Mg2MnH7 (Cmme) was studied in DFT-HSE06, where its computed smallest valence-to-conduction band separation at the same k-point equals 3.87 eV.
I10PtY6 (P-1) (start: r²SCAN) was studied in G0W0@r2SCAN, where its smallest direct energy gap from single-shot GW with r²SCAN orbitals and eigenvalues equals 1.46 eV and its r2SCAN-based G0W0 direct–fundamental gap difference equals 0.12 eV.
Within DFT-r2SCAN, AlFeMn6Si2 (I4/m) is found to have a highest magnetic moment on any atom of 3.34 μB, a magnetic polarization J of 0.40 T, an abs(P(EF)) of 62 % and an energy gain of the FM state over the most stable alternative spin configuration of -147 meV per magnetic atom.
Within DFT-r2SCAN, Al7Lu3Pt4 (Immm) is found to have an atomic volume of 17.8 Å³ per atom.
Mg2BN2Cl (C2/m) was studied in DFT-HSE06, where its computed smallest valence-to-conduction band separation at the same k-point equals 4.51 eV.
Ga2Ge4La3Rh9 (P-62m) was studied in DFT-r2SCAN, where its net magnetic moment μ equals 0.00 μB per atom.
LaLiO5Re (C2/c) was studied in DFT-r2SCAN, where its highest magnetic moment on any atom equals 0.34 μB, its magnetic polarization J equals 0.00 T and its energy gain of the FM state over the most stable alternative spin configuration equals -36 meV per magnetic atom.
double perovskite Ca2CrO6Re was studied in DFT-r2SCAN, where its atomic volume equals 11.2 Å³ per atom.
Within r2SCAN+U, Cd2O7PV (P21/m) is found to have a ρ of 4.77 g/cc and a formation energy ΔEcp relative to the most competing phases of -14 meV per atom.
Experimentally, KF (Fm-3m) has a density of 2.48 g/cm³ (carobbiite). B1 potassium fluoride was studied in r2SCAN+U, where its ρ equals 2.57 g/cc.
Within DFT-HSE06, Ac3Fe4LaO12 (P42/nmc) is found to have a ρ of 8.19 g/cc.
Within DFT-r2SCAN, Bi2F5K3O2 (Cmcm) (NSP calculation) is found to have an atomic volume of 16.9 Å³ per atom.
AsLiSe2 (Pnma) was studied in DFT-r2SCAN, where its electronic dielectric permittivity εel (r2SCAN meta-GGA) equals 8.56.
LiMnNiO4 (Imma) (element: Li) was studied in r2SCAN+U, where its computed bandgap of the Li-filled structure equals 0.88 eV.
CaZrNi2Bi2 (P-4m2) was studied in DFT-r2SCAN, where its computed smallest valence-to-conduction band separation at the same k-point equals 0.77 eV.
Within DFT-r2SCAN, Na2LiAlF6 (P21/c) is found to have a shear modulus of 36.7 GPa and a tensile modulus of 93 GPa.